Calculated properties

At the r2SCAN meta-GGA level, the (01-18) surface plane of Ti3HfCN3 (R3m) shows a surface energy σ of 1.56 J m⁻².
At the HSE06+D3 level, BiGaSe3 (Ama2) shows an atomic volume of 27.4 Å³ per atom.
At the r²SCAN+rVV10 level, BiSrO2Cl (Cmcm) shows a DOS effective mass of electrons m_de of 1.27 m_e, a hole density-of-states effective mass of 6.91 m_e, a minimum energy separation to the next conduction band for states near the CBM of 0.55 eV, a m*_e along the lightest axis of 0.45 m_e, an electron effective mass in the heaviest direction of 3.51 m_e and an energy of the lowest opposite-spin conduction state above the conduction band minimum of 0.00 eV.
At the HSE06 hybrid DFT level, FeSr2SbO6 (C2/m) shows a calculated band-gap energy of 3.48 eV.
At the r2SCAN meta-GGA level, the (111) surface plane of Pb4Li15 (I-43d) shows a surface energy σ of 0.62 J m⁻².
According to band alignment (HSE06, as a correction to r²SCAN+rVV10), the (100) surface plane of rocksalt lead polonide (against: InP) has a HSE06 conduction band offset relative to InP of -0.01 eV, a HSE06 valence band offset (hole barrier) from InP of -0.74 eV and a lower of the HSE06 electron and hole injection barriers from InP of -0.74 eV.
According to r2SCAN meta-GGA, hexagonal hafnium diboride has an elongation of the Wulff shape of 1, an ECS flatness of 1.016, a mean specific surface energy of the Wulff polyhedron of 3.18 J m⁻², a formation energy of a 5-nanometer particle of -0.819 eV atom⁻¹ and a sphericity of the equilibrium crystal shape of 0.94.
At the DFT (PBEsol) level, cobalt phosphoselenide (CoPSe) (Pbca) shows a calculated E_g^dir of 0.81 eV.
At the RPBE level, the (01-12) surface plane of Rh3Pr2Ge (R-3m) (remark: on (01−12), nearest to Rh) shows an activation barrier E_a for dissociating gaseous N2 on the surface, calculated with the RPBE functional of 1.25 eV, a dissociation barrier of adsorbed N2 (RPBE) of 2.06 eV, a RPBE transition-state energy for N2 dissociation of 1.25 eV and a dissociative chemisorption energy of N2 with fragments on neighbouring sites at the RPBE level of 0.68 eV.
At the r²SCAN+rVV10 level, the (221) surface plane of SnHgCu2Te3S (Cm) shows a surface energy σ of 0.48 J m⁻².
At the r2SCAN meta-GGA level, the (21-31) surface plane of Ta11CaN12 (R32) shows a surface energy σ of 2.48 J m⁻².
According to HSE06 hybrid DFT, RuPt7N16 (R-3) has a calculated band-gap energy of 0.00 eV.